Simulation summary

We ran PBEsol on monoclinic AgS<sub>2</sub>Tl (space group #12) and found that its elastic Debye temperature is 200.2 K.
We ran r²SCAN on a neutral C interstitial in LaFeRuGe2 (space group I-4m2) (25-atom cell) and found that its largest shift of a host atom is 0.510 Å.
We ran MACE-MPA-0 (machine-learned potential) on tetragonal Au<sub>8</sub>Cu (space group #139) and found that its shear modulus (Hill average) is 21.42 GPa, its Young's modulus (Hill average) is 61.02 GPa, its elastic constant C11 is 164.8 GPa, its elastic constant C12 is 111.0 GPa, its elastic constant C13 is 126.9 GPa and its elastic constant C33 is 151.4 GPa.
We ran r²SCAN on Ir3Rh5Co8 (space group P3m1) and found that its density of states within about 0.4 eV of the Fermi level is 0.961 states/eV per atom, its spin polarisation near the Fermi level is -30.03 % and its largest spin moment on one atom is 2.067 μB.
When the (100) surface of Ba2Sr3Pd (space group Immm) (8.8 Å film) is calculated with r²SCAN+rVV10, the surface energy is 0.5 J/m².
We ran PBEsol on a (101) slab of tetragonal Mg<sub>2</sub>Pd (space group #140) (4.2 Å film) and found that its work function is 3.6 eV.
We ran HISS on monoclinic CMo<sub>6</sub>N<sub>3</sub>Ti<sub>2</sub> (space group #5) and found that its density of states within about 0.4 eV of the Fermi level is 0.333 states/eV per atom.
We ran PBEsol on In<sub>Al</sub> in chalcopyrite AgAlSe<sub>2</sub> (1 in 10) and found that its substitution energy is 0.9 eV.
When KY$_{2}$MnO$_{5}$ (space group Immm, no. 71) is calculated with r²SCAN, the density of states within about 0.4 eV of the Fermi level is 0.167 states/eV per atom, the spin polarisation near the Fermi level is 100 % and the largest spin moment on one atom is 3.401 μB.
When B8 BaO is calculated with PBEsol, the volume is 20 Å³ per atom.
When trigonal Co<sub>2</sub>Fe<sub>3</sub>Ni<sub>6</sub>Pt (space group #156) is calculated with HSE06 (remark: doubtful: the cell isn't fully relaxed), the density of states within about 0.4 eV of the Fermi level is 0.372 states/eV per atom, the spin polarisation near the Fermi level is -38.42 % and the largest spin moment on one atom is 3.416 μB.
When In<sub>Sn</sub> in full-Heusler Ru<sub>2</sub>SnZr (1 in 8) is calculated with OFR2 (remark: doubtful: it includes the strain energy of another functional's geometry), the substitution energy is 0.5 eV.